## MgZn₄S₅ (space group Imm2, orthorhombic), (100) slab, 7.6 Å thick film
DFT (LDA) results
electron affinity: 3.52 eV